## pristine TiN(100), RuO4 adsorbed on a full inhibitor layer of HCOOH (bound by HCOOH → CHO2* + ½ H2; 5.6 per nm²), less one molecule per cell,, 1.78 nm² supercell
r²SCAN+rVV10 results
remark: not checked against measurements
adsorption energy of the intact molecule, negative when bound: -4.77 eV

## rearranged form of fluorinated rutile TiO2(110), with terminal F and bridging F, after replacing 3.5 O per nm² by 2 F each, reaction O(surface) + 2 HF(g) → 2 F(surface) + H2O(g), 1.15 nm² surface cell
RPBE//r²SCAN+rVV10 results
remark: not checked against measurements; a rebuilt layer, which a real surface needn't reach; sensitive to the slab's thickness
avg. reaction energy, zero to current coverage: -0.67 eV
mean energy change of the reaction on going from 2.6 nm⁻² to this coverage: -0.14 eV

## α-cristobalite SiO2(101) surface with a single-silanol density of 4.9 nm⁻², reaction O-H* + MoOCl4 → O-MoCl4(OH)*, 1.63 nm² supercell
r²SCAN+rVV10 results
remark: this method missed its lab check on barriers; a higher saddle may lie on the way
barrier height measured from the adsorbed state: 0.66 eV
transition-state energy referenced to the reactants at infinite separation: -0.28 eV

## 4H-silicon carbide, Pd substituting for Si, at the h site of Si, total magnetic moment 1 μ_B for q = +1 and 2 μ_B for q = 0
HISS results
remark: such values missed their lab check
emission bandwidth at 0 K for electron capture by a center of charge +1: 0.37 eV
0 K emission peak width (FWHM) for capture of a VBM hole by the 0 charge state: 0.35 eV